- HfIn2O7Si [Cm]: DFT-PBEsol (remark: doubtful) harmonic mean of the directional hole effective masses 2.917 m0
- AlAs4Ga5P2 [Cm]: DFT-PBEsol harmonic mean of the directional hole effective masses 0.154 m0
- LiIn5S4Se4 [P-42m]: SCAN+rVV10 (remark: doubtful) harmonic mean of the directional hole effective masses 0.562 m0
- Nb2O6Sr [Pbam]: DFT-r2SCAN (remark: doubtful) harmonic mean of the directional hole effective masses 1.686 m0
- BiSb4Sc3Se6Te6 [Pm]: rev-vdW-DF2 harmonic mean of the directional hole effective masses 0.787 m0, mixing enthalpy with respect to R3m Sb2Sc2Se3Te3 and R3m Sb2Bi2Se3Te3 12.80 meV per atom
- KORbS2Sn2 [C2/m]: SCAN harmonic mean of the directional hole effective masses 0.296 m0
- Janus SSeSn [P3m1], nanosheet, 5 layers thick: rev-vdW-DF2 (remark: doubtful: the gap is so narrow that the bands may be inverted) harmonic mean of the directional hole effective masses 0.431 m0
- Rb2KAg3C6 [C2/m]: DFT-r2SCAN harmonic mean of the directional hole effective masses 1.002 m0, Hill shear modulus 14.12 GPa, Hill Young's modulus EH 36.64 GPa, mixing enthalpy with respect to P4/mmm KAgC2 and P4/mmm RbAgC2 2.774 meV per atom, Poisson's ratio (Voigt–Reuss–Hill average) 0.297, longitudinal sound velocity vl (polycrystalline) 3.884 km/s
- Ge2PbSi5 [Fmm2]: optB88-vdW harmonic mean of the directional hole effective masses 0.096 m0, median optical transition energy E_med 2.921 eV
- PbSSe3Zn3 [Pmm2]: DFT-r2SCAN (remark: doubtful) harmonic mean of the directional hole effective masses 0.707 m0
- Cs2AlH3F2 [Amm2]: DFT-r2SCAN (remark: doubtful) harmonic mean of the directional hole effective masses 3.706 m0
- InGa4BP6 [Cm]: DFT-r2SCAN harmonic mean of the directional hole effective masses 0.236 m0
- Al2BaSe4 [Cccm]: r²SCAN+D3(BJ) harmonic mean of the directional hole effective masses 0.733 m0
- Hg4Mg2MnTe8Zn [I-42m]: DFT-PBEsol (remark: doubtful: the gap is so narrow that the bands may be inverted) harmonic mean of the directional hole effective masses 0.067 m0
- S2SeTe2Zn5 [Cm]: DFT-r2SCAN (remark: doubtful) harmonic mean of the directional hole effective masses 0.304 m0
- Cs2AgBiI5Br [I4mm]: DFT-PBEsol harmonic mean of the directional hole effective masses 0.311 m0
- Cl16Ge3Sn3 [P1]: DFT-r2SCAN harmonic mean of the directional hole effective masses 1.317 m0
- K2Li2S4Th [C2/m]: r²SCAN+SOC (remark: doubtful) harmonic mean of the directional hole effective masses 4.064 m0
- Hf2S3Se3Zr [P31m]: rVV10 harmonic mean of the directional hole effective masses 0.305 m0, Hill shear modulus 23.62 GPa, Hill Young's modulus EH 58.54 GPa, single-crystal elastic constant C11 121.8 GPa, single-crystal elastic constant C12 26.01 GPa
- Al3AsInP3 [Pm]: DFT-r2SCAN harmonic mean of the directional hole effective masses 0.399 m0, Hill shear modulus 44.29 GPa, Hill Young's modulus EH 112.4 GPa, Poisson's ratio (Voigt–Reuss–Hill average) 0.269, Vickers hardness predicted by an empirical model 6.687 GPa, longitudinal sound velocity vl (polycrystalline) 6.430 km/s
- At4MgSn [C2/m]: DFT (LDA) harmonic mean of the directional hole effective masses 0.449 m0
- Al3AsGa2Sb4 [Cm]: DFT-PBEsol harmonic mean of the directional hole effective masses 0.111 m0, Hill shear modulus 31.34 GPa, Hill Young's modulus EH 79.15 GPa, Poisson's ratio (Voigt–Reuss–Hill average) 0.263, Vickers hardness predicted by an empirical model 4.733 GPa
- Al3Ga3N5P [P1]: DFT-r2SCAN harmonic mean of the directional hole effective masses 0.833 m0, median optical transition energy E_med 7.278 eV, mixing enthalpy with respect to R3 Al6N5P and R3 Ga6N5P -7.003 meV per atom
- Al2AsP [P2_1/m]: DFT-HSE06 harmonic mean of the directional hole effective masses 0.212 m0
- BrI3Mg2 [Pm], nanosheet, 1L: r²SCAN+D3(BJ) harmonic mean of the directional hole effective masses 0.507 m0
- Cd5HgS3Se3 [Cm]: DFT-PBEsol harmonic mean of the directional hole effective masses 0.168 m0
- Al2GaP6Sc3 [C222]: TASK harmonic mean of the directional hole effective masses 0.672 m0
- Fr2Se [Fm-3m]: GAM harmonic mean of the directional hole effective masses 1.952 m0, Hill shear modulus 3.24 GPa, Hill Young's modulus EH 8.85 GPa, single-crystal elastic constant C11 19.28 GPa, single-crystal elastic constant C12 6.78 GPa
- Ag3C6K2Rb [C2/m]: DFT-r2SCAN harmonic mean of the directional hole effective masses 1.011 m0, Hill shear modulus 14.76 GPa, Hill Young's modulus EH 38.23 GPa, mixing enthalpy with respect to P4/mmm KAgC2 and P4/mmm RbAgC2 3.195 meV per atom, Poisson's ratio (Voigt–Reuss–Hill average) 0.295, longitudinal sound velocity vl (polycrystalline) 4.045 km/s
- Br5Cs2ITh [I4mm]: BEEF-vdW (remark: doubtful) harmonic mean of the directional hole effective masses 1.428 m0
- SSeSnZn [P3m1]: GLLB-SC harmonic mean of the directional hole effective masses 0.466 m0
- CdCu2GeS2Se2 [Fmm2]: DFT-r2SCAN harmonic mean of the directional hole effective masses 0.453 m0, median optical transition energy E_med 4.104 eV, mixing enthalpy with respect to I-42m Cu2CdGeSe4 and I-42m Cu2CdGeS4 7.016 meV per atom